Computed values

When an ordered alloy with Rh substituting for 1 of 16 Ru atoms in ruthenium (Ru) (space group P63/mmc, no. 194) (electrically neutral P-6m2 cell of Ru15Rh, tensile test along [0001], fully relaxed apart from the imposed strain) is calculated with r²SCAN, the transverse strain ε_⊥ orthogonal to [2-1-10] and the load under an applied tensile strain of 10.9% is -1.9 %, the transverse strain ε_⊥ orthogonal to [2-1-10] and the load under an applied tensile strain of 12.5% is -2.2 % and the transverse strain ε_⊥ orthogonal to [2-1-10] and the load under an applied tensile strain of 15% is -2.7 %.